Calculated properties

K at the La position (KLa) in La₂Fe₂Al₂C (lanthanum iron aluminum carbide) [C2/m] (1 out of 8) was studied in vdW-DF3-opt2, where its density of states within about 0.4 eV of the Fermi level equals 0.779 states/eV per atom.
intermetallic GdPd₄In [F-43m] was studied in DFT-PBEsol, where its density of states within about 0.4 eV of the Fermi level equals 0.575 states/eV per atom, its spin polarisation near the Fermi level equals -11.83 % and its largest spin moment on one atom equals 6.979 μB.
Within DFT-PBEsol, a nanosheet of VSnSe₄ (vanadium tin selenide) is found to have a density of states within about 0.4 eV of the Fermi level of 0.458 states/eV per atom, a spin polarisation near the Fermi level of 1.34 % and a largest spin moment on one atom of 0.392 μB.
Within DFT-r2SCAN, B1 AlP (remark: doubtful) is found to have a density of states within about 0.4 eV of the Fermi level of 0.302 states/eV per atom.
Within optB88-vdW, a neutral S antisite on the Se site (SSe) (site 2 of 5) in a sheet of Hf₂TaSSe₅ (27-atom supercell) (remark: doubtful) is found to have a density of states within about 0.4 eV of the Fermi level of 0.391 states/eV per atom.
Ir substituting for Rh in ScRh2Ni [P4/mmm] (1 in 16) was studied in DFT-r2SCAN, where its density of states within about 0.4 eV of the Fermi level equals 0.982 states/eV per atom.
Within DFT-HSE06, a neutral W-site vacancy (VW) in intermetallic WPd₆Zn [P4/mmm] (32-atom supercell) is found to have a density of states within about 0.4 eV of the Fermi level of 0.506 states/eV per atom.
ordered La₄Si₀.₅Ge₂.₅ [I-4] was studied in DFT-HSE06, where its density of states within about 0.4 eV of the Fermi level equals 0.284 states/eV per atom.
Mo at the W position (MoW) in HfW₄O₁₂ (hafnium tungsten oxide) [I4/mmm] (1 out of 16) was studied in r2SCAN+SOC, where its density of states within about 0.4 eV of the Fermi level equals 0.295 states/eV per atom.
Within DFT-HSE06, ordered Sr₄Te₀.₅Se₂.₅ [C2/m] is found to have a density of states within about 0.4 eV of the Fermi level of 0.174 states/eV per atom.
Within DFT-r2SCAN, a neutral W vacancy (14-fold site) in V4W3 [I4/mmm] (35-atom cell) is found to have a density of states within about 0.4 eV of the Fermi level of 1.076 states/eV per atom.
Ca₄FeMnNiC₅ [Cm] was studied in DFT-r2SCAN, where its density of states within about 0.4 eV of the Fermi level equals 0.394 states/eV per atom, its spin polarisation near the Fermi level equals -57.59 % and its largest spin moment on one atom equals 3.013 μB.